First-principles data

| Compound | Space group | System | Functional | Result |
|---|---|---|---|---|
| BaSrMgZnN | Pmm2 | 2 + 2 superlattice | HSE06 hybrid DFT | calculated band gap 0.0 eV |
| Y2AlSn2 | Immm | - | PET-OMat-S (machine-learned potential) | formation energy -0.6 eV/atom |
| Hf3Au | P4/mmm | - | DFT (PBEsol) | formation energy -0.3 eV/atom |
| BaPdRuSiGe | C222 | 1 + 1 superlattice | rSCAN | reflectance at 589 nm 44.60 %; refractive index at 589 nm 2.768; extinction coefficient at 589 nm 2.406; refractive index at 193 nm 1.736; extinction coefficient at 193 nm 1.543 |